Computed values

initially adsorbate-free W(110) slab with O added at an areal density of 7.1 nm⁻², recoil ejection of W from the surface, kick along the outward normal to the W atom, which has 10 W-W and 2 W-O bonds to the surface and lies 1.15 Å below the highest atom, 0.85 nm² cell at 0 K, one trajectory after a recoil of 14.09 eV by r2SCAN molecular dynamics → vertical rise Δz of W at 14.88 fs 0.56 Å, vertical rise Δz of W at 28.01 fs 1.00 Å, vertical rise Δz of W at 45.08 fs 1.54 Å, vertical rise Δz of W at 63.06 fs 2.05 Å, vertical rise Δz of W at 81.06 fs 2.51 Å, vertical rise Δz of W at 105.05 fs 3.00 Å